Formula, Space group, Theory, Energy difference ΔE with respect to the P4̄m2 phase [meV/atom]
M-TaYO₄, C2/c, r²SCAN, -233.2